DFT-r2SCAN gives K3GeClF6 [P4/mbm] a calculated Eg of 5.85 eV.
DFT-r2SCAN gives Pb(HCO2)(OH) [P-1] an electronic dielectric constant of 3.22, a min ω_opt(Γ) of 41 cm⁻¹ and an ω_max(Γ) with LO–TO splitting of 3737 cm⁻¹.